The (111) surface of NaTl-type LiCd (Fd-3m) (11.5 Å film) was studied in LDA (VWN), where its computed band gap equals 0.0 eV. the Ni6Co(100) surface (C2/m) (9.9 Å thick film) was studied in r2SCAN, where its density of states within about 0.2 eV of the Fermi level equals 1.129 states/eV per atom, its spin polarisation near the Fermi level equals -74.77 % and its largest spin moment on one atom equals 1.927 μB.